DFT results

Within optB88-vdW, α-samarium [R-3m, No. 166] (remark: 4f moments left out) is found to have a site-resolved spin magnetic moment of Sm of 0.00 μB. In experiments on it, the ordered moment is 0.1 μB (rhombohedral, for Sm).